Calculated properties

Task: estimate the ωB97M-V/SMD//B3LYP-D4 with no outer waters result for aqueous [Cd(C2H7NO)2(H2O)2]²⁺ (distorted octahedral, singlet, ligand bound by 2 alcohol OH and 2 amine N, protonated at coordinated alcohol O ×2; ligand, in any protonation state: ethanolamine).
Answer: intrinsic atomic orbital charge on Cd 1.53 e, mean intrinsic atomic orbital charge per ethanolamine ligand 0.18 e, mean intrinsic atomic orbital charge per water ligand 0.06 e and intrinsic atomic orbital charge on the most positive H 0.431 e